## vacuum-separated Hf0.5Zr0.5O2 (111) slab containing 5 cation layers and constructed from the monoclinic structure (space group P21/c), alternating Hf and Zr planes, 3 H2O adsorbed per 49 Å² cell on each surface
r²SCAN+rVV10 results
remark: not checked against measurements; sensitive to the arrangement of H
change from the bulk in the spacing between cation layers 1 and 2 (counted from the face with the higher vacuum level): 0.3 %
change from the bulk in the spacing between cation layers 2 and 3 (counted from the face with the higher vacuum level): 0.2 %
change from the bulk in the spacing between cation layers 3 and 4 (counted from the face with the higher vacuum level): 0.1 %
change from the bulk in the spacing between cation layers 4 and 5 (counted from the face with the higher vacuum level): 0.4 %

## free-standing (100) slab of tetragonal (P42/nmc) ZrO2 with 8 cation layers, bare surfaces, 2 × 1 lateral supercell, indices for lattice parameters 3.6, 3.6 and 5.2 Å
r²SCAN+rVV10 results
remark: not checked against measurements; the film left that phase as it relaxed, and what it became depends on the search
effective coordination number in cation layer 1 (counted from the surface, mean of both faces): 5.6
effective coordination number in cation layer 2 (counted from the surface, mean of both faces): 6.5
effective coordination number in cation layer 3 (counted from the surface, mean of both faces): 6.3
effective coordination number in cation layer 4 (counted from the surface, mean of both faces): 6.4

## missing O atom near the interface of amorphous HfO2 with amorphous In3GaZn2O8, d = 0.7 Å from interface 2 into a-In3GaZn2O8, first shell 1 Hf / 3 In
r2SCAN meta-GGA results
remark: one site in one model; one charge is only metastable; the glass itself may hold the carrier; the same calculation in HSE06 missed its lab check
transition level above valence band of amorphous In3GaZn2O8 (+1/0): 1.29 eV

## bilayer of α-In2Se3-type Ga2Se3 (fourfold side up) on α-In2Se3-type Ga2Se3 (fourfold side down) with its upper layer shifted 5/12 of the cell's long diagonal from AbBcA AcBbA stacking, sites lettered from the bottom, anions in capitals, AbBcA BaCcB is at 1/3
r²SCAN+rVV10 results
remark: not checked against measurements
energy relative to AbBcA BaCcB stacking: 8.93 meV per unit cell
interlayer spacing between the facing atomic planes: 3.285 Å
electrostatic potential step (vacuum above minus below): 25.6 mV

## OH-covered Cu2O(100) (5.6 bridging OH per nm²), a model for native Cu oxide, reaction O-H* + Mo(C6H6)2 → O-Mo(C6H6)(C6H6·H)*, 1.43 nm² surface unit cell
r²SCAN+rVV10 results
remark: not checked against measurements; a structure isn't fully relaxed
reaction energy (from the separated reactants to the adsorbed products): -0.23 eV

## GaF3(01-12) at its fivefold site, reaction Ga(Me2amd)* + 2 F* → Ga vacancy + GaF2(Me2amd)(g) (Me2amd = N,N'-dimethylacetamidinate) at a top Ga atom (originally bonded to 5 F), 2.01 nm² cell
r²SCAN+rVV10 results
remark: not checked against measurements
desorption energy of the etch product: 5.58 eV

## low-density amorphous structure of InGaZnO4 at 4.75 grams per cubic centimetre, O atom (bonded to 2 In and 1 Ga; 3.56 Å from the defect) at interstitial H (charge -1; as H on metal; nearest metals In at 1.7 Å, Zn at 2.8 Å, Ga at 3.6 Å and Ga at 3.8 Å)
LAK on r²SCAN geometries results
remark: such values missed their lab check; a learned potential made the glass; usually not the lowest form at this charge
quadrupole coupling C_Q of ¹⁷O: 4.65 MHz

## reaction C2* → 2 C* on Ru(0001) precovered with 11.8 F per nm², 1.02 nm² surface supercell
r²SCAN+rVV10//rev-vdW-DF2 results
remark: the same calculation in rev-vdW-DF2 missed its lab check on clean surfaces' barriers; the layer rearranges into a higher form than its reference, and a lower one may exist; the barrier may be too high, as the path starts above the reactants' lowest state
activation barrier from the adsorbed reactant: 1.94 eV

## amorphous SiOₓ with x = 1.75 (modelled as Si40O70), reaction Si-O + HF → Si-F + H-O of one molecule with one Si-O bond, at one 1.63 Å bond picked for a low product, with the attacked Si bonded to 4 O, and the leaving O to 2 Si at an angle of 139° to the bond, before the molecule comes
r²SCAN+rVV10 results
remark: the glass is a bond-switching model
Bader charge of the attacked Si: 3.26 e
Bader charge of the leaving O: -1.63 e

## amorphous SiO2 with 4.1 OH per nm², reaction [C4H10O3P]* + Mo(CO)6 → [C4H10O3P]Mo(CO)5* + CO at a full inhibitor layer of butylphosphonic acid (bound by BuPO3H2 + OH* → PC4H10O3* + H2O; 3.4 per nm²), 1.45 nm² cell
r²SCAN+rVV10 results
remark: not checked against measurements; an unconfirmed saddle; one patch of a glass that a learned potential made; the slab has a lower form
transition-state energy (relative to the separated reactants): 0.65 eV
activation barrier (from the adsorbed state): 1.47 eV

## polar orthorhombic (Pca21) Hf0.5Zr0.5O2 with Gd on 6.25% of the cation sites, Sc on 6.25% of the cation sites and compensating vacancies on 3.12% of the O sites, stress-free, one quasi-random Hf14Zr14Gd2Sc2O62 cell
DFT-LDA results
remark: not checked against measurements; the polar phase is strongly distorted
lattice constant a: 5.147 Å
lattice constant b: 5.033 Å
lattice constant c: 5.061 Å

## Ni substituting for Al at the coincidence interface of NiAl(110) with Ta-terminated WC-type TaN(0001), 1 antisite/1.51 nm², 13:20 surface-cell match, twist angle 16.1°, strain in TaN of 1.5% and -0.6%
DFT (PBEsol) results
remark: not checked against measurements; an idealized interface, with no sites tried inside the TaN
segregation energy from a substitutional site in bulk NiAl (negative if bound) (most stable site): -0.86 eV

## the gas-phase reaction Ni(C5Me5)2 → Ni(C5Me5) + C5Me5
a collision-limit estimate on ωB97M-V//PBE0-D3(BJ) results
remark: not checked against measurements; a ground state's spin is unsure
log10 of an upper bound on the high-pressure rate constant in s⁻¹ (200 °C): -16.7
log10 of an upper bound on the high-pressure rate constant in s⁻¹ (300 °C): -9.9
log10 of an upper bound on the high-pressure rate constant in s⁻¹ (400 °C): -5.2

## In-Ga-Zn oxide (amorphous, 2:2:1 metal atomic ratio), O atom (bonded to 1 In, 1 Ga and 1 Zn at 1.81 to 2.15 Å), sample 3, generated by quenching, no defect introduced
r²SCAN with semicore states results
remark: such values missed their lab check; a learned potential made the glass
quadrupole coupling C_Q of ¹⁷O: 5.92 MHz

## Ta(NtBu)(NEt2)3 adsorbed on bare Si(100), with buckled dimers (p(2×2)), molecular adsorbate, areal density 0.42 nm⁻²
HSE06-D3//r²SCAN+rVV10 results
remark: the same calculation in r2SCAN+rVV10 missed its lab check; at best metastable, as a reacted form is lower in r2SCAN+rVV10
adsorption energy (negative if bound): -3.73 eV

## amorphous In-Ga-O with In:Ga = 2:1, O atom (bonded to 3 In and 1 Ga at 1.97 to 2.25 Å), sample 2, generated by quenching, no defect introduced
LAK on r²SCAN geometries results
remark: such values missed their lab check; a learned potential made the glass
quadrupole coupling C_Q of ¹⁷O: 2.22 MHz